Calculations on the point defect Ag_Ti in rutile O2Ti (overall spin moment 1 μB when the defect charge is 0, 0 μB when it is -1, metastable arrangement when it is 0) with HISS (remark: the spin is unsure; depends on the cell's size; such values missed their lab check) yield an E_rel (q = 0, from the q = -1 geometry) of 0.91 eV, a S (q = 0, from the q = -1 geometry) of 13, a ħω_eff, charge state q = 0, along the 0/-1 configuration coordinate of 66 meV, an E_rel (q = -1, from the q = 0 geometry) of 0.95 eV, a S (q = -1, from the q = 0 geometry) of 13 and a ħω_eff, charge state q = -1, along the 0/-1 configuration coordinate of 68 meV. Calculations on polar o-Hf0.5Zr0.5O2 with 12.5% of the cations replaced by Y and 3.12% of the O sites left vacant as compensation (cell and ions relaxed to zero stress, single Hf14Zr14Y4O62 SQS cell) with HSE06 (remark: not checked against measurements) yield a cell parameter a of 5.262 angstrom, a cell length b of 5.084 angstrom and a c lattice parameter of 5.131 angstrom. Calculations on an O atom (bonded to 1 In, 1 Ga and 1 Zn; 3.43 Å from the defect) at an O vacancy (charge +2; the missing O was bonded to 1 In, 1 Ga and 1 Zn; nearest metals In at 2.6 Å, Zn at 2.7 Å, Zn at 2.8 Å, Ga at 2.9 Å and In at 3.1 Å) in non-crystalline InGaZnO4 formed by cooling at 270 kelvin per picosecond with HSE06 on r²SCAN geometries (remark: such values missed their lab check; a learned potential made the glass; includes a lasting rearrangement of the glass) yield a NQCC C_Q for ¹⁷O of 5.19 MHz. Calculations on AsH3/β-Ga2O3(010) (clean surface) (coverage 0.73 per nm², reacted: split into AsH2 (on Ga) and H (on O), 1 As-H bond opened) with HSE06-D3//r²SCAN+rVV10 (remark: not checked against measurements; the surface is metastable, as it has a lower form; other products may be lower) yield a ΔE_ads, reactive, from the gas phase (exothermic < 0) of -2.50 eV. With ωB97M-V//ωB97X-D3(BJ), we obtain for the gas-phase ion-pair formation e⁻ + ScH(NHMe)2 → ScH(NHMe)⁻ + NHMe⁺ (rearranged) + e⁻ (remark: not checked against measurements) a 0 K thermochemical threshold energy of 9.39 eV. Calculations on a suspended (111)-oriented film, 1.13 nm in thickness, of Pt (Fm-3m, No. 225) (5 monolayers, 300 K, transport along [1-21]) with r²SCAN on rescaled PBEsol geometries (remark: not checked against measurements) yield a ballistic conductance per unit width of 26.1 G₀/nm, an area-normalized ballistic conductance of 1.78 ×10¹⁵ S/m², a ballistic conductance per area normalized to the bulk value of 0.864 and a relative conductivity σ/σ_bulk (constant-τ approximation, same τ for both) of 0.703. With r²SCAN+rVV10, we obtain for the point defect Ta_i in alpha-As2Se3 a r_min(Ta–Se), charge state q = +4 of 2.43 angstrom, a r_min(Ta–Se), charge state q = +1 of 2.42 angstrom, a r_min(Ta–Se), charge state q = -1 of 2.47 angstrom and a r_min(Ta–Se), charge state q = -2 of 2.49 angstrom. With r²SCAN ΔSCF on r²SCAN+rVV10 geometries, we obtain for a surface Hf atom (bonded to 6 O; 1.3 Å below the surface's top heavy atom; one of 2 alike) of bare, unpassivated amorphous HfO2 (remark: its lab check passed, but had no case like this; one small patch, and a learned potential made the glass; less sure for a transition metal in a compound) a binding energy offset of the hafnium 4f7/2 photoemission peak from the substrate's own peak of -0.42 eV, a Hf 4f7/2 initial-state shift vs. the substrate line of -0.58 eV and a final-state (screening) contribution to the Hf 4f7/2 binding energy shift from the substrate line of 0.16 eV.